Simulation summary

| Formula | Symmetry | Case | Method | Remark | Result |
|---|---|---|---|---|---|
| ordered ZnSe0.25S0.75 | P-43m | Ag(i), chemically ordered alloy | r²SCAN | - | Bader charge of the Ag atom (defect charge +1) 0.35 e; Bader charge of the Ag atom (defect charge -1) 0.31 e |
| wurtzite CdS | P6_3mc | Ag(i) | r2SCAN+rVV10 | - | Bader charge of the Ag atom (defect charge +1) 0.41 e |
| ordered Sc0.125Al0.875N | Cm | Ag(Al), ordered alloy, Wyckoff position 2a, coordinated by 4 N at an average distance of 1.91 Å | r²SCAN | this charge state isn't settled | Bader charge of the Ag atom (defect charge +2) 0.87 e |